* rhombohedral AlGa3As3Sb (No. 160), [0001], [1-100] shear strain component = +2.4%: revTPSS (remark: doubtful: the gap is so narrow that the bands may be crossed or inverted) calculated smallest direct gap 0.069 eV
* rhombohedral Cd5S2Se3 (No. 160), under biaxial strain of +1% in the (0001) plane, other dimensions fixed: r²SCANh calculated smallest direct gap 1.571 eV